Simulation summary

PET-OMat-S (machine-learned potential) gives Na2LiTe3 [Cmcm] a volume per atom of 31 Å^3/atom.
MACE-MPA-0+D3(BJ) (machine-learned potential) predicts that ordered Ga0.75In0.25P [R3m] has a volume per atom of 22 Å^3/atom.